Computed values

1. rhombohedral Ge₂SiN₄ (#160): PBE0@PBE calculated bandgap 3.89 eV
2. cubic K₂AgSbBr₆ (#225): DFT-LDA calculated bandgap 0.45 eV
3. hexagonal silica (#182), (0001) biaxial strain, ε = +2.4%: GGA-PBEsol calculated bandgap 5.48 eV; vs experimental value: unstrained SiO2 (α-quartz, P3121): band gap 8.9 eV
4. trigonal ordered YGa₀.₅Al₀.₅N₂ (#156), external pressure of 3 GPa: GW (G0W0 from PBE) calculated bandgap 2.02 eV
5. rhombohedral PtAuIn₄ (#166), (0001) biaxial strain, ε = +1.5%: GGA-PBE calculated bandgap 0.00 eV
6. trigonal SnBrI (#156), at the lattice parameters of PbBrI: GW (G0W0 from LDA) calculated bandgap 2.82 eV
7. orthorhombic KBiHf₂O₆ (#38): PBE+U calculated bandgap 3.52 eV
8. monoclinic ordered In₀.₅Al₀.₅As₀.₅Sb₀.₂₅P₀.₂₅ (#6), (100) biaxial strain, ε = -1%: GGA-PBE calculated bandgap 0.30 eV